When a small hole polaron in Ca4Bi2O [I4/mmm, No. 139] is calculated with r²SCAN+rVV10 (remark: no self-trapped carrier was found), the trapping energy is 0.00 eV. When an excess electron self-trapped as a small polaron in Ca2Al2O5 [Ima2, No. 46] is calculated with r2SCAN (remark: the carrier may be free), the trapping energy is 0.49 eV, the level below conduction band is 2.31 eV and the distortion energy is 1.82 eV. We ran r²SCAN+rVV10 on an excess electron self-trapped as a small polaron in RbBSe3 [P2_1/c, No. 14] and found that its trapping energy is 0.83 eV, its level below conduction band is 1.70 eV, its distortion energy is 0.87 eV and its hopping barrier is 0.37 eV. We ran r²SCAN+rVV10 on an excess electron self-trapped as a small polaron in K4GeSe4 [P-43n, No. 218] and found that its trapping energy is 0.49 eV, its level below conduction band is 1.29 eV, its distortion energy is 0.80 eV and its hopping barrier is 0.33 eV. We ran r2SCAN on a small hole polaron in IrAs3 [Im-3, No. 204] (remark: no self-trapped carrier was found) and found that its trapping energy is 0.00 eV. We ran r2SCAN on a self-trapped hole in KTaP2O6(P2O7) [P212121] and found that its trapping energy is 1.39 eV, its level above valence band is 2.88 eV, its distortion energy is 1.49 eV and its hopping barrier is 0.67 eV. When a self-trapped hole in half-Heusler NbRuSb [F-43m] is calculated with r2SCAN (remark: no self-trapped carrier was found), the trapping energy is 0.00 eV. When a small hole polaron in As2Se3 [P-1, No. 2] is calculated with r²SCAN+rVV10 (remark: no self-trapped carrier was found), the trapping energy is 0.00 eV. When a self-trapped electron in C3H4BN2Cl3 [P-1] is calculated with r²SCAN+rVV10, the trapping energy is 0.63 eV, the level below conduction band is 1.85 eV, the distortion energy is 1.22 eV and the hopping barrier is 0.37 eV. When a small hole polaron in BaMo3O10 [P2_1/c, No. 14] is calculated with r2SCAN, the trapping energy is 0.75 eV, the level above valence band is 2.00 eV and the distortion energy is 1.25 eV. When an excess electron self-trapped as a small polaron in PtN2S2 [C2/m, No. 12] is calculated with r²SCAN+rVV10 (remark: no self-trapped carrier was found), the trapping energy is 0.00 eV. When a small hole polaron in Na3SmBr6 [R-3, No. 148] is calculated with r²SCAN+rVV10, the trapping energy is 0.85 eV, the level above valence band is 2.55 eV and the distortion energy is 1.70 eV. When a small hole polaron in MgCd3O4 [Pmmm, No. 47] is calculated with r2SCAN (remark: no self-trapped carrier was found), the trapping energy is 0.00 eV. When an excess electron self-trapped as a small polaron in MgHgSe2 [P3m1, No. 156] is calculated with r²SCAN+rVV10 (remark: no self-trapped carrier was found), the trapping energy is 0.00 eV. When a small hole polaron in Cd3SeS2 [Fdd2, No. 43] is calculated with r²SCAN+rVV10 (remark: no self-trapped carrier was found), the trapping energy is 0.00 eV. When an excess electron self-trapped as a small polaron in normal spinel Mg2TiO4 [Fd-3m, No. 227] is calculated with r2SCAN, the trapping energy is 1.04 eV, the level below conduction band is 2.15 eV, the distortion energy is 1.11 eV and the hopping barrier is 0.40 eV.